First-principles data

Zn3BeS4 [R3m], uniaxial strain ε = +1.6% along [1-100] | r2SCAN meta-GGA | volume per atom: 18.4 Å3/atom